First-principles data

At the HSE06 hybrid DFT level, CsTaSe3 (Cmc21) shows a calculated band gap of 0.72 eV.

According to HSE06 hybrid DFT, Na2SnSe3 (Cc) has a calculated band gap of 2.10 eV.

According to HSE06 hybrid DFT, TiNF (R-3m) has a calculated band gap of 1.93 eV.

According to r2SCAN meta-GGA, the Ti-Tc-Co compound Ti₂TcCo (Fm-3m, No. 225) has a calculated band gap of 0.00 eV.

At the HSE06 hybrid DFT level, TlAsTeO₆ (P312, No. 149) shows a calculated band gap of 3.23 eV.

According to HSE06 hybrid DFT, Li₄Re₄O₇SeF₁₆ (P1, No. 1) has a calculated band gap of 2.25 eV.

According to r²SCAN+rVV10, SnOBr₂ (C2/m, No. 12) has a calculated band gap of 1.46 eV.

According to r²SCAN+rVV10, Cu2ZrBr6 (C2) has a calculated band gap of 1.81 eV.

According to HSE06 hybrid DFT, WO₃ (tungsten oxide) (I-42d, No. 122) has a calculated band gap of 4.09 eV. Measurements on WO3 (P21/c) find a band gap of 2.75 eV.

At the r²SCAN+rVV10 level, YAgTe₂ (yttrium silver telluride) (Pnma, No. 62) shows a calculated band gap of 1.38 eV.

According to HSE06 hybrid DFT, Rb₂SiS₃ (C2/m, No. 12) has a calculated band gap of 3.91 eV.

At the r2SCAN meta-GGA level, orthorhombic NdGaO₃ (remark: 4f levels left out) shows a calculated band gap of 4.57 eV. Experimentally, NdGaO3 (Pnma) has a band gap of 3.8 eV (single crystal).